Calculated properties

[GGA-PBE] BaMnSb2 in I4/mmm, -1.2% biaxial strain in the (001) plane (remark: not the ground state): magnetization M = 1.1 μ_B/atom
[LAK] NbHfSi4 in Amm2 (remark: doubtful: it includes the strain energy of another functional's geometry): formation energy from the elements = -0.3 eV/atom
[revPBE+D3(BJ)] Zn2SSe in P-4m2: mean atomic volume = 21 Å3/atom
[GGA-PBEsol] BSbO4 in I-4 (remark: without LO-TO splitting): highest phonon wavenumber at q = 0 (without LO–TO splitting) = 912 cm⁻¹
[PBE+U] MnTl5F9 in Pmc21: lattice parameter a = 7.842 Å, unit-cell edge length b = 11.41 Å, c-axis lattice parameter = 6.769 Å
[GGA-PBEsol] WHf2SiO8 in I-4m2 (remark: doubtful: a missing or small moment may come from starting with too little spin, or none): formation energy from the elements = -2.7 eV/atom
[BLYP] In2Co3S2 in R-3m: average DOS within approximately ±0.2 eV of the Fermi level = 0.888 states/eV per atom
[GGA-PBEsol] Al2TaTi in P2/m (remark: doubtful: it includes the strain energy of another functional's geometry): formation energy from the elements = -0.1 eV/atom